r²SCAN run on TmIr3Ge7 in R-3c, wavelength: 920, thickness: 10 finished: optical reflectivity at a wavelength of 920 nm = 52 %, −ε_1/ε_2 at 920 nm = 0.00, lightness L* = 76, colour coordinate a* = 1, yellowness (b*) = 0.0, chroma = 1
r²SCAN+rVV10 run on MgSn2Bi2 in Cmc21, (010) surface finished: work function Φ = 3.96 eV